indium gallium oxide (amorphous, 2 In per 1 Ga), O atom (bonded to 3 In and 1 Ga; 2.80 Å from the defect) at an O vacancy (charge +2; the missing O was bonded to 2 In and 1 Ga; nearest metals In at 2.0 Å, In at 2.1 Å, Ga at 2.4 Å, In at 2.9 Å and Ga at 3.4 Å) by r²SCAN (remark: such values missed their lab check; a learned potential made the glass; includes a lasting rearrangement of the glass) → quadrupole coupling C_Q of ¹⁷O -3.03 MHz, field-gradient asymmetry η 0.80
amorphous In-Ga-Zn oxide (In:Ga:Zn = 5:1:6), O atom (bonded to 2 In and 2 Zn at 2.00 to 2.52 Å), defect-free, quenched sample 6 by LAK on r²SCAN geometries (remark: such values missed their lab check; a learned potential made the glass) → quadrupole coupling C_Q of ¹⁷O 6.03 MHz
indium gallium oxide (amorphous, 1 In per 2 Ga), O atom (bonded to 1 In and 2 Ga; 2.84 Å from the defect) at interstitial H (charge +1; as a hydroxyl; nearest metals Ga at 2.3 Å, In at 2.4 Å, In at 2.6 Å, Ga at 2.7 Å and In at 2.9 Å) by LAK on r²SCAN geometries (remark: such values missed their lab check; a learned potential made the glass) → quadrupole coupling C_Q of ¹⁷O 5.20 MHz
indium zinc oxide (amorphous, 2 In per 1 Zn), O atom (bonded to 3 In and 1 Zn; 3.58 Å from the defect) at interstitial H (charge -1; as a hydroxyl; nearest metals In at 2.4 Å, In at 2.7 Å, In at 2.7 Å, In at 2.8 Å and Zn at 2.8 Å) by r²SCAN (remark: such values missed their lab check; a learned potential made the glass; the structure isn't a minimum in HSE06; it may ionize in a larger cell; metals trap two of the electrons, and in HSE06 such forms are almost never as stable as charge +1) → quadrupole coupling C_Q of ¹⁷O -2.85 MHz, field-gradient asymmetry η 0.11
gallium zinc oxide (amorphous, 5 Ga per 1 Zn), O atom (bonded to 2 Ga and 1 Zn at 1.83 to 1.91 Å) (the higher in coupling of 2 such), pristine, quenched model 6 by LAK on r²SCAN geometries (remark: such values missed their lab check; a learned potential made the glass) → quadrupole coupling C_Q of ¹⁷O 4.74 MHz
a-InGaZnO (In:Ga:Zn = 1:4:1), O atom (bonded to 1 In and 3 Ga at 1.87 to 2.60 Å), pristine, quenched model 4 by LAK on r²SCAN geometries (remark: such values missed their lab check; a learned potential made the glass) → quadrupole coupling C_Q of ¹⁷O 2.80 MHz
non-crystalline InGaZnO₄, O atom (bonded to 1 In, 1 Ga and 1 Zn; 2.78 Å from the defect) at an O vacancy with one H 3.4 Å away (charge -1; as H on metal; the missing O was bonded to 3 In and 1 Ga; the metals nearest to the vacant site are Ga at 1.5 Å, Zn at 1.9 Å, Ga at 2.2 Å, Zn at 3.2 Å and Ga at 3.3 Å) by HSE06 on r²SCAN geometries (remark: such values missed their lab check; a learned potential made the glass; metals trap two of the electrons, and in HSE06 such forms are almost never as stable as charge +1) → quadrupole coupling C_Q of ¹⁷O 5.41 MHz
indium gallium oxide (amorphous, 1 In per 5 Ga), O atom (bonded to 3 Ga at 1.85 to 2.06 Å), pristine, quenched model 6 by LAK on r²SCAN geometries (remark: such values missed their lab check; a learned potential made the glass) → quadrupole coupling C_Q of ¹⁷O 4.75 MHz
amorphous In-Ga-Zn oxide (In:Ga:Zn = 1:2:1), O atom (bonded to 1 In and 2 Ga; 3.23 Å from the defect) at an O vacancy (charge +2; the missing O was bonded to 1 In and 2 Ga; nearest metals Ga at 2.0 Å, In at 2.4 Å, Ga at 3.0 Å, Ga at 3.1 Å and Ga at 3.2 Å) by LAK on r²SCAN geometries (remark: such values missed their lab check; a learned potential made the glass) → quadrupole coupling C_Q of ¹⁷O 3.79 MHz
gallium zinc oxide (amorphous, 1 Ga per 2 Zn), O atom (bonded to 1 Ga and 2 Zn; 4.00 Å from the defect) at interstitial H (charge -1; as H on metal; nearest metals Zn at 1.6 Å, Zn at 1.7 Å, Zn at 2.0 Å, Zn at 2.7 Å and Zn at 3.4 Å) by HSE06 on r²SCAN geometries (remark: such values missed their lab check; a learned potential made the glass; usually not the lowest form at this charge) → quadrupole coupling C_Q of ¹⁷O 4.63 MHz
a-InGaZnO (In:Ga:Zn = 5:1:3), O atom (neighbours Ga at 1.92 Å (which has 4 O), Zn at 2.04 Å (4 O), Zn at 2.16 Å (5 O), In at 2.25 Å (5 O); 2.76 Å from the defect) at an O vacancy holding one H (charge +1; as H on metal; the missing O was bonded to 2 In and 2 Zn; nearest metals Zn at 1.8 Å, In at 2.2 Å, In at 2.2 Å, Zn at 2.9 Å and Zn at 3.5 Å) by r²SCAN (remark: such values missed their lab check; a learned potential made the glass) → quadrupole coupling C_Q of ¹⁷O 2.63 MHz, field-gradient asymmetry η 0.46
a-InGaZnO (In:Ga:Zn = 1:3:2), O atom (bonded to 2 Ga and 1 Zn at 1.83 to 1.92 Å) (the higher in coupling of 2 such), pristine, quenched model 8 by LAK on r²SCAN geometries (remark: such values missed their lab check; a learned potential made the glass) → quadrupole coupling C_Q of ¹⁷O 5.61 MHz
amorphous Ga2O3, O atom (bonded to 3 Ga at 1.85 to 2.05 Å), defect-free, quenched sample 8 by LAK on r²SCAN geometries (remark: such values missed their lab check; a learned potential made the glass) → quadrupole coupling C_Q of ¹⁷O 5.81 MHz
indium zinc oxide (amorphous, 1 In per 5 Zn), O atom (bonded to 4 Zn; 2.69 Å from the defect) at interstitial H (charge -1; as H on metal; nearest metals Zn at 1.6 Å, Zn at 1.9 Å, Zn at 2.1 Å, Zn at 3.0 Å and Zn at 3.1 Å) by r²SCAN (remark: such values missed their lab check; a learned potential made the glass; usually not the lowest form at this charge) → quadrupole coupling C_Q of ¹⁷O 2.31 MHz, field-gradient asymmetry η 0.33
amorphous Ga-Zn oxide (Ga:Zn = 1:5), O atom (bonded to 3 Zn; 3.28 Å from the defect) at interstitial H (charge +1; as a hydroxyl; nearest metals Ga at 2.4 Å, Zn at 2.4 Å, Zn at 2.5 Å, Ga at 2.6 Å and Zn at 2.7 Å) by HSE06 on r²SCAN geometries (remark: such values missed their lab check; a learned potential made the glass) → quadrupole coupling C_Q of ¹⁷O 3.62 MHz
gallium zinc oxide (amorphous, 2 Ga per 1 Zn), O atom (bonded to 2 Ga and 1 Zn; 3.92 Å from the defect) at interstitial H (charge +1; as a hydroxyl; nearest metals Zn at 2.4 Å, Zn at 2.5 Å, Ga at 2.6 Å, Zn at 2.7 Å and Ga at 3.0 Å) by LAK on r²SCAN geometries (remark: such values missed their lab check; a learned potential made the glass; includes a lasting rearrangement of the glass) → quadrupole coupling C_Q of ¹⁷O 5.21 MHz
a-InGaZnO (In:Ga:Zn = 1:3:6), O atom (bonded to 1 In and 2 Ga; 3.08 Å from the defect) at an O vacancy (charge +2; the missing O was bonded to 2 Ga and 1 Zn; nearest metals Ga at 1.8 Å, Zn at 1.9 Å, Ga at 2.7 Å, In at 3.1 Å and Zn at 3.1 Å) by LAK on r²SCAN geometries (remark: such values missed their lab check; a learned potential made the glass) → quadrupole coupling C_Q of ¹⁷O 3.18 MHz
amorphous In2O3, O atom (bonded to 4 In; 2.48 Å from the defect) at an O vacancy holding one H (charge -1; as H on metal; the missing O was bonded to 3 In; nearest metals In at 1.7 Å, In at 1.9 Å, In at 2.2 Å, In at 3.3 Å and In at 3.7 Å) by LAK on r²SCAN geometries (remark: such values missed their lab check; a learned potential made the glass; the structure isn't a minimum in HSE06; it may ionize in a larger cell; metals trap two of the electrons, and in HSE06 such forms are almost never as stable as charge +1) → quadrupole coupling C_Q of ¹⁷O 0.79 MHz
indium zinc oxide (amorphous, 5 In per 1 Zn), O atom (bonded to 2 In and 2 Zn at 1.97 to 2.21 Å), pristine, quenched model 5 by r²SCAN with semicore states (remark: such values missed their lab check; a learned potential made the glass) → quadrupole coupling C_Q of ¹⁷O 1.76 MHz
a-InGaZnO (In:Ga:Zn = 2:3:1), O atom (bonded to 2 Ga and 1 Zn; 2.91 Å from the defect) at an O vacancy with one H 2.5 Å away (charge -1; as H on metal; the missing O was bonded to 2 Ga and 1 Zn; the metals nearest to the vacant site are Ga at 1.4 Å, Zn at 1.6 Å, Ga at 2.9 Å, Ga at 3.4 Å and Zn at 3.4 Å) by r²SCAN (remark: such values missed their lab check; a learned potential made the glass; metals trap two of the electrons, and in HSE06 such forms are almost never as stable as charge +1) → quadrupole coupling C_Q of ¹⁷O 5.60 MHz, field-gradient asymmetry η 0.87
indium gallium oxide (amorphous, 3 In per 1 Ga), O atom (bonded to 3 In and 1 Ga; 3.35 Å from the defect) at an O vacancy (charge +2; the missing O was bonded to 2 In and 1 Ga; nearest metals In at 2.3 Å, Ga at 2.3 Å, In at 2.4 Å, Ga at 3.2 Å and In at 3.4 Å) by HSE06 on r²SCAN geometries (remark: such values missed their lab check; a learned potential made the glass; includes a lasting rearrangement of the glass) → quadrupole coupling C_Q of ¹⁷O -2.95 MHz
amorphous Ga-Zn oxide (Ga:Zn = 1:1), O atom (bonded to 1 Ga and 3 Zn at 1.84 to 2.17 Å), defect-free, quenched sample 5 by r²SCAN with semicore states (remark: such values missed their lab check; a learned potential made the glass) → quadrupole coupling C_Q of ¹⁷O 3.22 MHz
a-InGaZnO (In:Ga:Zn = 2:1:1), O atom (bonded to 3 In and 1 Zn; 3.10 Å from the defect) at an O vacancy with one H 2.2 Å away (charge -1; as H on metal; the missing O was bonded to 1 In and 2 Ga; the metals nearest to the vacant site are Ga at 1.0 Å, Ga at 1.8 Å, In at 2.7 Å, In at 3.0 Å and Zn at 3.4 Å) by LAK on r²SCAN geometries (remark: such values missed their lab check; a learned potential made the glass; metals trap two of the electrons, and in HSE06 such forms are almost never as stable as charge +1) → quadrupole coupling C_Q of ¹⁷O 1.35 MHz
a-InGaZnO (In:Ga:Zn = 3:2:1), O atom (bonded to 2 In and 1 Ga; 2.57 Å from the defect) at an O vacancy with one H 2.4 Å away (charge -1; as H on metal; the missing O was bonded to 1 In, 1 Ga and 2 Zn; the metals nearest to the vacant site are In at 1.7 Å, In at 1.9 Å, Ga at 2.5 Å, In at 2.5 Å and In at 3.4 Å) by r²SCAN (remark: such values missed their lab check; a learned potential made the glass; it may ionize in a larger cell; metals trap two of the electrons, and in HSE06 such forms are almost never as stable as charge +1) → quadrupole coupling C_Q of ¹⁷O 5.30 MHz, field-gradient asymmetry η 0.39
a-InGaZnO (In:Ga:Zn = 3:1:1), O atom (bonded to 2 In and 2 Ga; 3.02 Å from the defect) at an O vacancy (charge 0; the missing O was bonded to 1 In and 2 Ga; nearest metals In at 1.5 Å, Ga at 1.6 Å, Ga at 2.4 Å, Zn at 2.7 Å and In at 3.4 Å) by r²SCAN (remark: such values missed their lab check; a learned potential made the glass) → quadrupole coupling C_Q of ¹⁷O 3.16 MHz, field-gradient asymmetry η 0.50
indium zinc oxide (amorphous, 1 In per 2 Zn), O atom (bonded to 2 In and 2 Zn at 2.07 to 2.17 Å), pristine, quenched model 7 by r²SCAN with semicore states (remark: such values missed their lab check; a learned potential made the glass) → quadrupole coupling C_Q of ¹⁷O 2.45 MHz
indium gallium oxide (amorphous, 1 In per 1 Ga), O atom (bonded to 1 In and 2 Ga; 3.49 Å from the defect) at interstitial H (charge +1; as a hydroxyl; nearest metals Ga at 2.5 Å, In at 2.7 Å, In at 2.7 Å, Ga at 2.8 Å and In at 3.1 Å) by r²SCAN (remark: such values missed their lab check; a learned potential made the glass) → quadrupole coupling C_Q of ¹⁷O 4.69 MHz, field-gradient asymmetry η 0.57
a-InGaZnO (In:Ga:Zn = 2:1:3), O atom (bonded to 2 In and 1 Zn; to 2 In and 2 Zn without the defect; 3.75 Å from the defect) at interstitial H (charge -1; as a hydroxyl; nearest metals Zn at 2.1 Å, Zn at 2.3 Å, Zn at 2.4 Å, In at 2.5 Å and In at 2.7 Å) by LAK on r²SCAN geometries (remark: such values missed their lab check; a learned potential made the glass; the structure isn't a minimum in HSE06; metals trap two of the electrons, and in HSE06 such forms are almost never as stable as charge +1; includes a lasting rearrangement of the glass) → quadrupole coupling C_Q of ¹⁷O 4.36 MHz
a-InGaZnO (In:Ga:Zn = 1:1:4), O atom (bonded to 1 In and 3 Zn; 2.92 Å from the defect) at an O vacancy holding two H (charge 0; as two H on metals; the missing O was bonded to 2 In and 2 Zn; nearest metals In at 2.0 Å, Zn at 2.1 Å, Zn at 2.2 Å, In at 2.9 Å and Ga at 3.1 Å) by r²SCAN (remark: such values missed their lab check; a learned potential made the glass) → quadrupole coupling C_Q of ¹⁷O 2.37 MHz, field-gradient asymmetry η 0.29
a-InGaZnO (In:Ga:Zn = 4:1:1), O atom (bonded to 3 In; 2.96 Å from the defect) at an O vacancy holding one H (charge +1; as H on metal; the missing O was bonded to 2 In and 1 Ga; nearest metals Ga at 1.7 Å, In at 2.4 Å, In at 2.6 Å, In at 3.3 Å and In at 3.6 Å) by HSE06 on r²SCAN geometries (remark: such values missed their lab check; a learned potential made the glass) → quadrupole coupling C_Q of ¹⁷O 5.25 MHz